Computed values

1. cyclo[C(C)CCHCHCH]* -> CCHCHCHCC* on Al/Ni-terminated NiAl(110): r2SCAN+rVV10//rev-vdW-DF2 (remark: not checked against measurements) energy of reaction with all species adsorbed separately 0.05 eV
2. silanol-terminated SiO$_{2}$(101) in the α-cristobalite structure, α$_{OH}$ = 4.9 OH/nm² (single silanols only), reaction O-H* + SiMe3(NC4H8) → O-SiMe3* + pyrrolidine (first ligand exchange), 1.63 nm² cell: RPBE//r2SCAN+rVV10 (remark: r2SCAN+rVV10 missed its lab check on barriers; a higher saddle may lie on the way; a lower path may exist; the by-product is still bonded) E$_{b}$,rev referenced to the adsorbed products -0.02 eV